DFT results

the reaction RuO(tmm)* → Ru(tmm)* + O* on Ru(10-15), tmm: trimethylenemethane | harmonic transition-state theory on RPBE//rev-vdW-DF2 | log10 kf(200 °C) in s⁻¹ 5.7 | log10 kf(300 °C) in s⁻¹ 7.0 | log10 kf(400 °C) in s⁻¹ 7.9 | 300 °C reverse rate constant per site at unit coverages, log10(k/s⁻¹) 4.6